Q: What does r²SCAN give for rhombohedral Na3Pa3UN8 [R-3m]?
A: The mean Bader charge (Na) is 0.85 e, the mean Bader charge (Pa) is 2.54 e, the mean Bader charge (U) is 2.45 e and the mean Bader charge (N) is -1.58 e.

Task: estimate the r²SCAN result for weberite-type La3NbO7 [Pnma].
Answer: mean Bader charge (La) 2.15 e, mean Bader charge (Nb) 2.85 e and mean Bader charge (O) -1.33 e